DFT results

monoclinic hafnium oxide, tin–nitrogen defect pair (Sn_Hf–N_i), lowest-energy structure taken separately for each charge / r2SCAN (remark: not checked against measurements) / relaxation volume in charge state -3 with the Fermi level at the valence band maximum: 9.5 Å^3 / relaxation volume in charge state -3 with the Fermi level at the conduction band minimum: 6.8 Å^3 / biaxial strain coefficient of the formation energy ((001) plane, tensile strain positive) in charge state -3, Fermi energy at the valence-band maximum: -12 meV/% / formation energy change per unit tensile strain under [100] uniaxial stress, q = -3, EF at the valence band maximum: -106 meV/%
3C-silicon carbide (space group F-43m, #216), sulfur interstitial (S_i), in the lowest-energy configuration along its migration path / PBEsol (remark: depends on the cell's size; not checked against measurements) / relaxation volume in charge state 0: 17.5 Å^3